Task: estimate the r²SCAN+rVV10 result for an anatase TiO2 supercell of 12 formula units containing 3 substitutional Sc (Ti site) and 1 interstitial Sc (stress-free P1 structure, lowest-energy arrangement identified) (remark: not checked against measurements).
Answer: ECN of Sc 5.7 and Δr_max(O) from the ideal site 0.29 Å

Task: estimate the r²SCAN+rVV10 result for the reaction CF3COOH → C2HO2F3(CH3)* (in which the surface's Si-C bond parts, with what it took from the surface in brackets) on methylated amorphous SiO2 with 2.8 Si-CH3/nm² and 1.4 OH/nm² (model of SiOCH) (1.45 nm² of surface per supercell) (remark: this method missed its lab check on barriers; one patch of a glass that a learned potential made; the slab may have a lower form).
Answer: activation barrier from the adsorbed state 2.68 eV and transition-state energy relative to the separated reactants 1.85 eV

Task: estimate the r²SCAN+rVV10 result for Mg and Ta co-doped wurtzite AlN (16.7% and 8.33% of cation sites, respectively) ((0001) film, biaxial strain ε = +2%, one Al36Mg8Ta4N48 quasirandom cell, no domain walls) (remark: this method missed its lab check).
Answer: d33,f along the film normal 10.55 pm/V

Q: What does ωB97M-V//r²SCAN+rVV10 give for the reaction Hf(SCH3)3* + F* → Hf vacancy + HfF(SCH3)3(g) at a top Hf atom (originally bonded to 6 F) on (100) surface of HfF4 (periodic surface cell, 1.52 nm² in area) (remark: not checked against measurements; a state may be metastable)?
A: The etch product desorption energy is 4.23 eV.